First-principles data

| Formula | Space group | Theory | Remark | E_form [eV/atom] |
|---|---|---|---|---|
| Cs2MoOBr5 | I4mm | HSE06 | - | -1.5 |
| MgPt3Ag2 | P-3m1 | PET-OMat-S (machine-learned potential) | - | -0.2 |
| ZrTiGe2Si2 | C2 | r2SCAN | - | -0.4 |
| AuGaSe2 | I-42d | LDA | - | -0.3 |
| YSc2Ga3N6 | P-3m1 | rMS-RPBEl | - | -0.7 |
| SnSi7Ge2 | Cm | r2SCAN | - | 0.1 |
| Lu4N2S2Se | C2/m | vdW-DF-C09 | doubtful: it includes the strain energy of another functional's geometry | -2.1 |
| ScHfZnCd | P4mm | rev-vdW-DF2 | - | -0.2 |